First-principles data

Within RPBE//rev-vdW-DF2, the step N2O* → NO* + N* on hfac-precovered Rh(111) (1.3 hfac/nm²) (1.57 nm² cell, hfac: hexafluoroacetylacetonate) (remark: not checked against measurements) is found to have a reaction energy (each species adsorbed separately) of -1.82 eV.